DFT results

We ran OFR2 on the (100) surface of chromium diphosphide [#12] (slab thickness = 14.1 Å) and found that its WF is 4.53 eV.
When the (100) surface of PdCuAsO [#129] (slab thickness = 5.8 Å) is calculated with DFT-LDA, the WF is 5.21 eV.
When the (010) surface of MnIr5 [#65] (slab thickness = 11.4 Å) is calculated with HSE06 hybrid DFT (remark: doubtful), the WF is 5.34 eV.
We ran HSE06 hybrid DFT on the (001) surface of MgY6Ru5 [Immm] (14.4 Å film) and found that its WF is 3.46 eV.